First-principles data

With r²SCANh, we obtain for Cu2NiSiO5 (C2/m) a calculated bandgap of 2.7 eV.

Calculations on a D019 trititanium aluminide(0001) slab with r²SCAN yield a γ_surf of 2.2 J m-2.

With HISS, we obtain for CaV₄O₉ (calcium vanadium oxide) (P4/n) a HISS-predicted energy gap of 5.33 eV and a calculated difference between the lowest direct and fundamental band gaps (E_dir − Eg) in HISS of 0.00 eV.

With HSE06, we obtain for Sm₂Sn₂O₇ (samarium stannate) (Fd3̄m) (remark: 4f levels left out) a calculated direct gap Eg^dir of 4.51 eV.

With r²SCAN, we obtain for Y2GaC (P63/mmc) a largest local moment of 0.09 μB, a saturation magnetization of 0.04 T and an absolute DOS spin polarization at EF of 76 %.

Calculations on TaVO5 (C2/c) with r²SCAN+U yield a calculated direct gap Eg^dir of 2.88 eV and a calculated band gap with SOC of 2.72 eV.

Calculations on Mn₂RuGe₅ (manganese ruthenium germanide) (P4̄n2) with r²SCAN yield a magnetic moment of 0.1 μ_B/atom.

Calculations on a beta-Rh₂As(210) slab with PBEsol yield a γ_surf of 1.6 J m-2.

Calculations on MgBeS₂ (magnesium beryllium sulfide) (I4̄2d) with HSE06 yield a calculated direct gap Eg^dir of 4.16 eV, a crystallographic density Dx of 2.24 g/cm3 and an energy relative to the most stable decomposition products of 59 meV atom⁻¹.

With r²SCAN, we obtain for Bi2Ga4O9 (Pbam) an ε_elec from r2SCAN of 4.30.

With r²SCAN+U, we obtain for Ni₁₆ZrSi₁₅O₄₈ (P1) a largest local moment of 1.72 μB, a saturation magnetization of 0.00 T and an energy of the lowest non-ferromagnetic order relative to the ferromagnetic state of -2 meV per magnetic atom.

Calculations on Cu₂GeSe₂S (Cmc2₁) with r²SCAN+rVV10 yield an E_f of -0.3 eV per atom.

With r²SCAN, we obtain for the Cr-Ga compound Cr₅Ga (Cmmm) a largest local moment of 2.66 μB, a saturation magnetization of 0.43 T and an absolute DOS spin polarization at EF of 31 %.

With HSE06, we obtain for Ca2SiO4 (Pbam) a magnetic moment of 0.0 μ_B/atom.

Calculations on a Niᵢ center in Mg₂HgTe₃ (magnesium mercury telluride) (Cc) with r²SCAN+rVV10, against HSE06's band edges yield a donor level below the CBM of 0.89 eV and an ionisation energy of the defect's deepest level with respect to the closer band edge of 0.89 eV.

Calculations on Ni₂HfSb (nickel hafnium antimonide) (P6₃/mmc) with PBEsol yield a shear modulus of 69 GPa and a Young modulus of 182 GPa.

Calculations on Bi at infinite dilution in Mg-Zr-Sn compound MgZr₆Sn (P6̄m2) with r²SCAN yield an enthalpy of dissolution per Bi atom of -1.19 eV, a solution energy of Bi referenced to its chemical potential at saturation of 0.11 eV and a misfit volume of Bi of 3.1 Å^3.

Calculations on calcium ferrite-type strontium indate with G0W0@r²SCAN, before the exciton yield a calculated QP gap Eg (G₀W₀, no e–h interaction) of 3.86 eV.

With r²SCAN+rVV10, we obtain for TlZrTe₂ (thallium zirconium telluride) (P3̄m1) a crystallographic density Dx of 7.55 g/cm3, an energy relative to the most stable decomposition products of -15 meV atom⁻¹, an atomisation energy per atom of 4.16 eV per atom and a density of states at the Fermi level of 0.43 per eV per atom.

Calculations on a Mo₂Te₃Se(112̄0) slab (P3m1) with the study of adsorption in HSE06 (starting from r²SCAN+rVV10's structures) yield a HSE06 adsorption energy of H of -0.34 eV.

Measurements on CuIn3Se5 (phase not stated) find a band gap of 1.21 eV (298 K). Calculations on CuIn₃Se₅ (copper indium selenide) (P1) (temperature: 300, carriers: electrons, doping: 19) with r²SCAN's bands with HSE06's correction to the gap (with spin-orbit coupling) yield a calculated band gap with SOC of 1.15 eV.

Calculations on Zr₂CO (R3̄m) with r²SCAN yield a magnetic moment of 0.0 μ_B/atom.

Calculations on Sc₃Te (scandium telluride) (Cmcm) with r²SCAN yield a shear modulus of 41 GPa and a Young modulus of 102 GPa.

Calculations on Cs₂PdAs₂ (cesium palladium arsenide) (Cmcm) with r²SCANh yield a calculated direct gap Eg^dir of 1.86 eV, a calculated band gap with SOC of 1.54 eV, a crystallographic density Dx of 5.05 g/cm3 and an energy relative to the most stable decomposition products of -98 meV atom⁻¹.

Calculations on a Na(Sr) center in Sr₅Sn₂P₆ (strontium tin phosphide) (Pbam) with the study of a defect (r²SCAN, against HSE06's band edges) yield an E_f(defect) at EF = (EV + EC)/2 for the most favorable chemical potentials of 0.66 eV.

Calculations on the Li-Pd-Sn compound Li₄Pd₂Sn (P1) with r²SCAN+rVV10 yield a magnetic moment of 0.0 μ_B/atom.

With HSE06, we obtain for Ba₃Ga₂N₄ (barium gallium nitride) (Pnna) an E_f of -0.6 eV per atom.

With revTPSS, we obtain for the Nd-Ir compound Nd₅Ir₃ (P4/ncc) (remark: 4f moments left out) a magnetic moment of 0.0 μ_B/atom.

With PBEsol, we obtain for an antiperovskite La₃AlN(110) slab a γ_surf of 1.1 J m-2.

Calculations on YGa₇Al₂₄N₃₂ (yttrium gallium aluminum nitride) (Cm) with r²SCANh yield an E_f of -1.4 eV per atom.

With r²SCAN, we obtain for FeCo8 (I4/mmm) a shear modulus of 82 GPa and a Young modulus of 216 GPa.

With r²SCAN+rVV10, we obtain for Ca₂BeAsP (C2/m) a shear modulus of 41 GPa and a Young modulus of 101 GPa.